Within r2SCAN-D4//PBE0-D3(BJ), the gas-phase reaction Ta(NtBu)(NEtMe)3 + H2O → Ta(NtBu)(NEtMe)2(OH) + HNEtMe (remark: not checked against measurements; the reactants first form a complex; the barrier from the reactants' complex may be much higher) is found to have a ΔH‡ (298 K), one step, relative to separated reactants of -18.0 kJ/mol. Within r²SCAN, an O atom (bonded to 1 In and 3 Zn; 3.92 Å from the defect) at interstitial H (charge +1; as a hydroxyl; nearest metals In at 2.3 Å, Zn at 2.5 Å, In at 2.6 Å, In at 2.6 Å and In at 2.9 Å) in amorphous In-Zn oxide (In:Zn = 1:1) (remark: not checked against measurements; a learned potential made the glass; without the cell's charged background, about 0.2 eV higher per unit of positive charge; with the core hole its sign may differ) is found to have an initial-state O 1s binding energy relative to the average for oxygen in the defect-free film of 0.44 eV and an initial-state oxygen 1s core-electron binding energy minus that of the same atom without the defect of 0.20 eV.